crystal; symmetry; method; result
SrSI; C2/m; r2SCAN+rVV10; "m*_DOS,h 4.0 mₑ; VB effective density of states at 300 K 2e+20 cm⁻³; energy separation between the two highest valence bands 0.07 eV"
Ba5SrIn3; P63/mcm; DFT (r2SCAN); "EFG tensor eigenvalue V_zz for Sr -2.02 ×10²¹ V/m²; Sr-site field-gradient asymmetry parameter 0.00; magnitude of e²qQ/h at the Sr site 14.9 MHz; highest nuclear quadrupole resonance frequency of strontium 2.48 MHz; EFG tensor eigenvalue V_zz for In -2.74 ×10²¹ V/m²; In-site field-gradient asymmetry parameter 0.78"